Computed values

At the r2SCAN meta-GGA level, an O atom (bonded to 1 In and 2 Ga; 2.60 Å from the defect) at interstitial H (charge -1; as H on metal; nearest metals In at 1.8 Å, Ga at 2.1 Å, Ga at 2.6 Å, Ga at 2.8 Å and Ga at 2.8 Å) in amorphous InGaZnO4 cooled from the melt at 3 K/ps (remark: not checked against measurements; a learned potential made the glass; usually not the lowest form at this charge; includes a lasting rearrangement of the glass; without the cell's charged background, about 0.2 eV higher per unit of positive charge; with the core hole its sign may differ) shows an initial-state O 1s binding-energy shift (relative to its element's mean in the defect-free film) of 0.02 eV and an initial-state O 1s binding-energy shift (relative to the same atom without the defect) of -0.10 eV.